Simulation summary

MACE-MPA-0+D3(BJ) (machine-learned potential) run on Cd4 Mg1 S3 Te2 (R3m, no. 160), +1.5% uniaxial strain along [0001] finished: volume = 29 Å3/atom
AM05 run on Pt1 Rh5 (Cmmm, no. 65) (remark: doubtful: it includes the strain energy of another functional's geometry) finished: formation enthalpy = 0.0 eV per atom
PET-OMAD-S (machine-learned potential) run on In1 Mg1 Sb1 (R3m, no. 160) finished: arithmetic mean of the Voigt and Reuss shear moduli = 12.90 GPa, Hill-averaged Young's modulus = 34.73 GPa, elastic stiffness constant C11 = 53.02 GPa, elastic stiffness constant C12 = 33.80 GPa, elastic stiffness constant C13 = 29.16 GPa, elastic stiffness constant C33 = 49.68 GPa
DFT-r2SCAN run on LiTiPb2O6 (R3) finished: volume = 13 Å3/atom